We ran hybrid DFT (HSE06) on NaAg3ZrSe4 (sodium silver zirconium selenide) [P-43m] and found that its theoretical band gap is 2.16 eV.